At the r2SCAN meta-GGA level, CrFe2P3 (Pnma) shows a density of 5.89 g/cm³, an energy above competing phases of 47 meV/atom, a cohesive energy of 4.27 eV/atom and a states at Fermi level of 0.11 per eV per atom.
At the PET-MAD, harmonic, on a structure that the potential relaxed and DFT didn't level, niobium silicide (Nb₄Si) (P4/nbm) shows a lowest optical phonon at Γ (negative if imaginary) by a learned potential of 26 cm⁻¹, a highest phonon at Γ without the LO shift by a learned potential of 450 cm⁻¹, a lowest phonon among the waves that double the cell (negative if imaginary) by a learned potential of 9 cm⁻¹, a most imaginary phonon (negative, or 0 if there is none) by a learned potential of 0 cm⁻¹, a top of the phonon spectrum by a learned potential of 452 cm⁻¹ and a mean phonon frequency by a learned potential of 192 cm⁻¹.
At the r2SCAN meta-GGA level, ZnBeBPN₄ (I4̄) shows a formation energy of -0.87 eV per atom.
According to r2SCAN+rVV10, the (001) surface of C10H8 (P21/c) has a surface energy of 0.10 J/m².
At the r2SCAN+rVV10 level, BiOI (P3m1) shows a net magnetic moment of 0.00 μB per atom.
At the r2SCAN meta-GGA level, calcium nickel selenide (CaNi₃Se₄) (Pmma) shows a density of 5.79 g/cm³, an energy above competing phases of 55 meV/atom and a cohesive energy of 4.06 eV/atom.
At the r2SCAN meta-GGA level, LuGa3O6 (Pna21) shows a density of 7.23 g/cm³, an energy above competing phases of 39 meV/atom and a cohesive energy of 5.51 eV/atom.
According to r2SCAN meta-GGA, a (102) slab of radium gold sulfide (RaAu₂S₂) (I4₁/amd) has a surface energy of 0.51 J/m².
At the r2SCAN meta-GGA level, chromium tantalum selenide (Cr₃TaSe₈) (P6₃/mmc) shows a density of 6.03 g/cm³, an energy above competing phases of 116 meV/atom and a cohesive energy of 3.88 eV/atom.
According to r2SCAN meta-GGA, Cs4(OCN)Cl3 (I4mm) has a net magnetic moment of 0.00 μB per atom.
According to r2SCAN meta-GGA, LiCa₆NiGe₂O₁₂ (R32) has a volume of 11.5 Å³ per atom.
At the r2SCAN+rVV10 level, a (301) slab of cesium copper fluoride (CsCu₂F₆) (I4₁/amd) (remark: perhaps lowered by a distortion) shows a surface energy of 0.67 J/m².
According to r2SCAN meta-GGA, a (110) slab of Na-Co-Sn compound Na₃Co₄Sn₁₃ (Pm3̄n) (spin-restricted) has a surface energy of 0.65 J/m².
According to r2SCAN+U, strontium chromium titanium oxide (Sr₂CrTiO₆) (Fm3̄m) has a net magnetic moment of 0.00 μB per atom.
According to r2SCAN+DMFT at 600 K with a fixed double counting, paramagnetic, Ti₄Cr₂C₅As (P6₃/mmc) (double counting: fixed, bands: r2scan, kelvin: 600) has a paramagnet's gap by DMFT of 0.0 eV, a paramagnet's largest lasting local moment along one axis by DMFT of 0.83 μB and a largest instantaneous local moment along one axis by DMFT of 2.11 μB.
At the r2SCAN+rVV10 level, In₃As₅F₁₂ (P6₃mc) shows a formation energy of -2.01 eV per atom.
According to r2SCAN meta-GGA, magnesium manganese ruthenium nitride (Mg₂MnRuN₄) (I4̄m2) has a formation energy of -0.46 eV per atom.
According to r2SCAN+U, cobalt iridium oxide (Co₂IrO₄) (C222₁) has a formation energy of -1.10 eV per atom.
According to r2SCAN+rVV10, the Au-Zn-Bi compound AuZn₂Bi (P4/nmm) has a density of 10.73 g/cm³, a cohesive energy of 2.46 eV/atom and a states at Fermi level of 0.292 per eV per atom.
According to r2SCAN meta-GGA, Sc16IrZnGa6Al8 (Fm-3m) has a volume of 18.7 Å³ per atom.
According to r2SCAN meta-GGA, MnGe2 (Pmmm) has a bulk modulus of 78 GPa.
According to r2SCAN+rVV10, Cd₂AlAsS₂ (R3m) has a density of 4.50 g/cm³, an energy above competing phases of -6 meV/atom and a cohesive energy of 3.34 eV/atom.
At the r2SCAN+U level, Li₂VO₂F (Cmcm) shows a shear modulus of 89 GPa and a Young's modulus of 208 GPa.
According to PBEsol+DMFT at 600 K with a fixed double counting, paramagnetic, the Ti-Nb-Fe-Sn compound TiNbFe₄Sn₂ (P4/mmm) (double counting: fixed, bands: pbesol, kelvin: 600) has a paramagnet's gap by DMFT of 0.0 eV, a mass enhancement by DMFT of 2.00, an electronic heat capacity coefficient γ by DMFT, per formula unit of 37.5 mJ/(mol K²), a paramagnet's largest lasting local moment along one axis by DMFT of 0.50 μB and a largest instantaneous local moment along one axis by DMFT of 1.76 μB.
According to r2SCAN meta-GGA, ordered Mg₀.₂₅Cd₀.₂₅Zn₀.₅O (I4̄2m) has a net magnetic moment of 0.00 μB per atom.
At the r2SCAN meta-GGA level, zirconium niobium molybdenum nitride (ZrNbMoN₅) (C2/m) (spin-restricted) shows a density of 5.62 g/cm³ and a cohesive energy of 6.05 eV/atom.
According to r2SCAN+U, nickel rhodium oxide (NiRh₂O₄) (I4₁md) has a bulk modulus of 194 GPa.
At the r2SCAN meta-GGA level, silver niobium oxide (Ag₂NbO₃) (Pmma) shows a calculated band gap of 0.00 eV.
According to derived from G0W0@HSE06, Na₂Cd₁₂Se₂S₁₃ (P1) (start: HSE06) has a widening of HSE06's gap by G0W0 of 0.66 eV.
According to r2SCAN meta-GGA, tungsten silicide (WSi₃) (P4₂/mnm) has a formation energy of 0.23 eV per atom.
At the the learned potential PET-MAD, at its own relaxed structure and not DFT's level, calcium mercury oxide (CaHg₂O₃) (Pmmn) shows a volume in a learned potential, at its own relaxed structure of 15.76 Å³ per atom, a formation energy in a learned potential, at its own relaxed structures of -1.342 eV per atom and an energy above rivals in a learned potential, at its own relaxed structures of 73 meV per atom.
According to PET-MAD, harmonic, on a structure that the potential relaxed and DFT didn't, Na3Os5Pb2 (P-3m1) has a lowest optical phonon at Γ (negative if imaginary) by a learned potential of 4 cm⁻¹, a highest phonon at Γ without the LO shift by a learned potential of 214 cm⁻¹, a lowest phonon among the waves that double the cell (negative if imaginary) by a learned potential of -12 cm⁻¹, a most imaginary phonon (negative, or 0 if there is none) by a learned potential of -12 cm⁻¹ and a top of the phonon spectrum by a learned potential of 214 cm⁻¹.